First-principles data

Cr4Se3S3 in R3
functional: r2SCAN shifted to the HSE06 gap
refractive index at long wavelengths: 3.48
electronic permittivity: 12.1
refractive index at 589 nm: 3.61
birefringence at long wavelengths: 0.043
birefringence at 589 nm: 0.319
onset of direct absorption at 1 per μm: 1.25 eV